Within PBEsol on r2SCAN+rVV10 geometries, a (110) superlattice of rock-salt MgO and CaO (3 and 1 cation planes in turn, stress-free, space group Pmmm, pseudocubic axes a ≤ b) (remark: not checked against measurements) is found to have a mean Born effective charge Z*_aa of Mg of 2.02 e, a mean magnesium dynamical effective charge along the b axis of 2.02 e, a ⟨Z*_cc⟩ of Mg of 2.03 e, a mean Born effective charge Z*_aa of Ca of 2.28 e, a mean calcium dynamical effective charge along the b axis of 2.28 e and a ⟨Z*_cc⟩ of Ca of 2.41 e.
Be-alloyed rock-salt MgO containing 1 Be in place of Mg per 16 formula units ((001) epilayer with 0% biaxial strain, sp. gr. R3m, pseudocubic a ≤ b) was studied in PBEsol on r2SCAN+rVV10 geometries (remark: not checked against measurements), where its mean Born effective charge Z*_aa of Mg equals 1.96 e, its mean magnesium dynamical effective charge along the b axis equals 1.96 e, its ⟨Z*_cc⟩ of Mg equals 1.96 e, its mean Born effective charge Z*_aa of Be equals 2.04 e, its mean beryllium dynamical effective charge along the b axis equals 2.04 e and its ⟨Z*_cc⟩ of Be equals 2.04 e.
Within PBEsol on r2SCAN+rVV10 geometries, a rocksalt MgO/CaO (001) superlattice (repeated bilayers of 1 and 1 cation planes, free of stress, P4/mmm symmetry, pseudocubic axes chosen so that a ≤ b) (remark: not checked against measurements) is found to have a mean Born effective charge Z*_aa of Mg of 2.08 e, a mean magnesium dynamical effective charge along the b axis of 2.08 e, a ⟨Z*_cc⟩ of Mg of 2.14 e, a mean Born effective charge Z*_aa of Ca of 2.36 e, a mean calcium dynamical effective charge along the b axis of 2.36 e and a ⟨Z*_cc⟩ of Ca of 2.27 e.
Within PBEsol on r2SCAN+rVV10 geometries, a rocksalt MgO/BeO (001) superlattice (7/1 periodicity in cation planes, mechanically free, P21 space group, pseudocubic axes chosen so that a ≤ b) (remark: not checked against measurements; functionals give different space groups) is found to have a mean Born effective charge Z*_aa of Mg of 1.97 e, a mean magnesium dynamical effective charge along the b axis of 1.97 e, a ⟨Z*_cc⟩ of Mg of 1.96 e, a mean Born effective charge Z*_aa of Be of 1.66 e, a mean beryllium dynamical effective charge along the b axis of 1.89 e and a ⟨Z*_cc⟩ of Be of 2.11 e.